Calculated properties

r2SCAN ΔSCF run on Si-I, substitutional Bi paired with N in an interstitial position, charge 0, atom: Si with 1 N at 1.77 Å, 3 Si at 2.28 to 2.34 Å and 1 Bi at 2.83 Å, 1.8 Å from the defect (remark: such values missed their lab check; one k-point can split like atoms by about 0.3 eV; the frozen core may make Si's shifts 10 to 20% too large) finished: E_B(Si 2p) − E_B(Si 2p, perfect crystal) = 0.40 eV, initial-state component of the silicon 2p XPS chemical shift, referenced to the defect-free host = 0.38 eV, final-state contribution to the Si 2p core-level shift relative to the perfect crystal = 0.02 eV